Calculated properties

Q: What does MS2 give for rhombohedral ordered CdSe0.5Te0.5 [R3m, #160]?
A: The calculated direct gap Eg,dir is 0.547 eV.

Task: estimate the DFT-PBEsol result for hexagonal ordered Ta0.5Nb0.5C [P-6m2, #187].
Answer: incompressibility 299 GPa

Task: estimate the DFT-PBE result for trigonal ordered Al0.75In0.25GaO3 [P-3m1, #164].
Answer: mass density 5.230 g/cm3, nearest-neighbor distance averaged over all atoms 1.968 Å, a 3.186 Å, c-axis length 24.08 Å, mean nearest-neighbour (NN) distance of indium for a coordination number of 6 2.176 Å and mean nearest-neighbour (NN) distance of aluminum for a coordination number of 6 2.051 Å

Task: estimate the WC result for a (100) surface slab of Pd2Ni3 (around 7 Å thick, {211} surface in the parent cubic setting).
Answer: DOS near EF (about ±0.2 eV) 1.648 states/eV per atom, spin polarisation near the Fermi level -78.59 % and highest spin magnetic moment among all atomic sites 0.857 μ_B

Task: estimate the DFT-HSE06 result for trigonal CaAgAs [P31m, #157] (remark: doubtful: the step to a band edge, which was taken from another method's bands, may not hold here).
Answer: calculated E_gap (HOMO-LUMO) 0.000 eV

Q: What does DFT-PBE give for the (110) surface of Ti3MoCo2 [Fmm2] (6.4 Å film)?
A: The workfunction is 4.18 eV.

Q: What does DFT-r2SCAN give for Te substituting for Cl in cubic antiperovskite Na3OCl (1 in every 8 substituted)?
A: The ΔE_sub is 2.95 eV.

Task: estimate the DFT (LDA) result for GeSi4 [R-3m].
Answer: calculated largest gap near EF 0.453 eV and calculated E_gap (HOMO-LUMO) 0.453 eV
Experiment gives Si0.8Ge0.2 (alloy, amorphous) an optical gap of 1.62 eV (film, hydrogenated (a-Si1-xGex:H), glow discharge).

Task: estimate the PBE+D3(BJ) result for cubic ordered K0.25Rb0.75NaTe [P-43m, #215] (remark: doubtful: it includes the strain energy of another functional's geometry).
Answer: ΔE_mix vs. F-43m RbNaTe and F-43m KNaTe 0.996 meV per atom

Task: estimate the DFT-PBEsol result for rutile zinc difluoride [P42/mnm, #136].
Answer: calculated band gap Eg 3.38 eV
Experimentally, ZnF2 (P42/mnm) has a band gap of 7.0 eV.

Q: What does WC give for Al substituting for Si (next to 2 Ge and 6 Pt) in monoclinic ordered PtGe0.5Si0.5 [Pm, #6] (x_Al = 25%)?
A: The DOS near EF (about ±0.4 eV) is 0.247 states/eV per atom.

Task: estimate the DFT-PBEsol result for the (110) surface of 3C-silicon carbide (10.9-Å-thick slab passivated with hydrogen).
Answer: electron affinity (EA) 3.37 eV

Task: estimate the PBEsol+D3(BJ) result for a two-dimensional crystal of rhombohedral ordered AlTe0.5Se0.5 [R3m, #160] (1-layer slab) (remark: doubtful: it includes the strain energy of another functional's geometry).
Answer: E_f -0.29 eV/atom

Q: What does DFT-r2SCAN give for the (010) surface of orthorhombic ordered Mg0.25Cd0.25Zn0.5O [Amm2, #38] (film thickness 7.9 Å)?
A: The workfunction is 5.57 eV.

Task: estimate the DFT-PBE result for the (11-20) surface of trigonal MgCdZnO3 [P3m1, #156] (film thickness 4.7 Å).
Answer: nearest-neighbor distance averaged over all atoms 1.941 Å, slab thickness between the outermost nuclei 3.729 Å and separation of the closest pair of atoms 1.811 Å

Task: estimate the DFT (LDA) result for TiRuGe2O8 [Imm2].
Answer: calculated band gap Eg 0.00 eV

Task: estimate the revPBE result for a neutral Cu vacancy in cuprite (copper(I) oxide) (supercell of 48 atoms).
Answer: calculated largest gap near EF 0.455 eV and calculated E_gap (HOMO-LUMO) 0.000 eV
When undoped Cu2O (Pn-3m) is measured, the band gap is 2.0 eV (bulk).

Task: estimate the DFT-r2SCAN result for Cd3SeS2 [Imm2].
Answer: calculated band gap Eg 1.31 eV

Q: What does DFT-PBE give for Pt on a lattice site in cubic palladium [Fm-3m, #225] (1 in every 27 substituted) (remark: doubtful: it includes the strain energy of another functional's geometry)?
A: The ΔE_sub is -0.08 eV.

Q: What does PET-OMat-S (machine-learned potential) give for the (010) surface of orthorhombic ordered TaAs0.5P0.5 [Imm2, #44] (film thickness 3.4 Å)?
A: The surface energy is 1.80 J/m².

Task: estimate the DFT-r2SCAN result for elpasolite Cs2KCrF6.
Answer: magnetic moment per atom 0.30 μB/atom

Task: estimate the DFT-PBEsol result for monoclinic ordered Mg0.25Zn0.75GeO3 [C2, #5].
Answer: mean nearest-neighbour (NN) distance of magnesium for a coordination number of 6 2.084 Å and mean nearest-neighbour (NN) distance of zinc for a coordination number of 6 2.125 Å

Q: What does DFT-PBEsol give for Ge substituting for As in zinc-blende gallium(III) arsenide [F-43m, #216] (1 in every 16 substituted) (remark: doubtful)?
A: The ΔE_sub is 1.05 eV.

Task: estimate the DFT-PBE result for the (001) surface of orthorhombic silver sulphate (film thickness 6.1 Å).
Answer: nearest-neighbor distance averaged over all atoms 1.707 Å, slab thickness between the outermost nuclei 5.126 Å and separation of the closest pair of atoms 1.492 Å